Computed values

[PBE0-D3(BJ)] gaseous GaMe3(NHMe2): molecular dipole moment = 4.20 D, HOMO energy level = -6.71 eV, computed HOMO-LUMO separation = 6.25 eV, zero-point energy (ZPE) = 532.0 kJ/mol, S°(298 K) = 465 J/(mol K), harmonic wavenumber of the most intense infrared absorption = 3032 1/cm